{"compound": "CuAlBr4", "space_group": "P-42c", "system": "Cu vacancy", "method": "r2SCAN+rVV10 with HSE06 band edges", "remark": "further charges may be stable", "transition level above valence band (0/-1) [eV]": 0.94, "transition level below conduction band (0/-1) [eV]": 3.05}
{"compound": "MgTi₂O₄", "space_group": "I4₁/a, tetragonal", "system": "V(O)×, O-rich", "method": "r2SCAN+U", "change of net moment [μB]": 0.0}
{"compound": "URh2Ge2", "space_group": "I4/mmm", "system": "(001) surface, ending in half a plane of U over Ge", "method": "DFT-r2SCAN", "tensile surface stress averaged over directions [N/m]": 1.4}
{"compound": "Zn3Sn2O7", "space_group": "Cmc21", "system": "(100) surface, ending in ZnO over O, from the bulk band edges", "method": "DFT-r2SCAN", "electron affinity [eV]": 4.83}
{"compound": "Pr3NS3", "space_group": "Pnma", "system": "(001) surface, ending in S over S, Pr, Pr, Pr, NS, NS, Pr, Pr, Pr, S, S, S, S and 2 Pr, from the bulk band edges", "method": "DFT-HSE06", "remark": "4f levels left out", "electron affinity [eV]": 3.97}
{"compound": "cinnabar (HgS)", "space_group": "P3221", "system": "Cl on S's site", "method": "DFT-HSE06", "transition level above valence band (+1/-1) [eV]": 1.87, "transition level below conduction band (+1/-1) [eV]": 0.44}
{"compound": "ZnGaAlO₄", "space_group": "Imma, orthorhombic", "system": "V(Al), in the growth limit that most favours this defect", "method": "r2SCAN with HSE06 band edges", "formation energy with Fermi level in mid gap [eV]": 4.23}
{"compound": "alpha-aluminum oxide", "system": "Hf(Al)", "method": "DD-RSH-CAM", "remark": "further charges may be stable", "emission width at 300 K (hole capture at charge 0) [eV]": 0.80}
{"compound": "MgCd₃Se₄", "space_group": "P4̄3m, cubic", "system": "Li(Mg), in the growth limit that most favours this defect", "method": "r2SCAN+rVV10 with HSE06 band edges", "remark": "further charges may be stable", "formation energy with Fermi level at valence band top (charge +1) [eV]": 1.13, "formation energy with Fermi level at valence band top (charge 0) [eV]": 1.04, "formation energy with Fermi level at valence band top (charge -1) [eV]": 1.42}
{"compound": "lithium zinc fluorosulfate", "space_group": "Pnma, orthorhombic", "system": "(101) face, top layer half a layer of Li, then F, from the bulk band edges", "method": "DFT-HSE06", "electron affinity [eV]": 1.01}
{"compound": "Al₃O₃N", "space_group": "Pnma, orthorhombic", "system": "(100) face, top layer half a layer of Al₂O₂, then AlON", "method": "DFT-r2SCAN", "outer atoms move out from slab middle (Al) [Å]": -0.30}
{"compound": "CaNi₄O₈", "space_group": "R3̄m, rhombohedral", "system": "(011̄2) face, top layer O, then O and 2 Ni, from the bulk band edges", "method": "DFT-HSE06", "electron affinity [eV]": 5.45}
{"compound": "Sc₂Ti₂N₃", "space_group": "C2/m, monoclinic", "system": "(311̄) face, top layer Ti, then Sc₂N₃", "method": "DFT-r2SCAN", "outer atoms move out from slab middle (Ti) [Å]": -0.16}
{"compound": "TaFe₂", "space_group": "P6₃/mmc, hexagonal", "system": "(101̄0) face, top layer half a layer of Fe, then 2 Fe and Ta₂Fe", "method": "DFT-r2SCAN", "moment within spheres of topmost atoms (Fe) [μB]": 2.94}
{"compound": "CuZn3O(PO4)2", "space_group": "C2/m", "system": "(110) surface, ending in O over O", "method": "DFT-r2SCAN", "outer atoms move out from slab middle (O) [Å]": -0.39}
{"compound": "PdGeSeS₂", "space_group": "C2/m, monoclinic", "system": "Sb(Ge)", "method": "r2SCAN+rVV10 with HSE06 band edges", "unpaired electrons (charge +1)": 0.00, "unpaired electrons (charge 0)": 1, "unpaired electrons (charge -1)": 0.00}